PBEsol gives Si: silicon with 1 C, 1 O and 1 H added, in charge state −1, structure 1ad99f an E_rel (start = 0) of 0.23 eV.